{"compound": "wurtzite-type Zn0.67Mg0.33O(0001) capacitor with N-terminated NbN(111) electrodes at zero bias", "system": "8 cation planes thick, ordered alloy with zigzag chains of the rarer cation, rock-salt NbN strained to fit the film, abrupt single-domain model, at the interface that the polarization points toward", "method": "r2SCAN+rVV10", "remark": "not checked against measurements; an electrode reconstructed", "density of atomic contacts across the interface between film-side Zn and electrode-side N [per nm²]": 7.3, "minimum Zn(film)–N(electrode) interatomic distance d_min [Å]": 2.01, "mean contact distance between the film's zinc and the electrode's nitrogen atoms [Å]": 2.01, "density of atomic contacts across the interface between film-side Mg and electrode-side N [per nm²]": 3.7, "minimum Mg(film)–N(electrode) interatomic distance d_min [Å]": 2.08, "mean contact distance between the film's magnesium and the electrode's nitrogen atoms [Å]": 2.08}